DFT results

At the revPBE level, TiMoCo4 (space group F-43m, no. 216) shows a volume of 12 Å³ per atom.

According to r2SCAN+D3(BJ), SiSe2 (space group P-3m1, no. 164) has an energy relative to the Ibam structure of 91.23 meV/atom.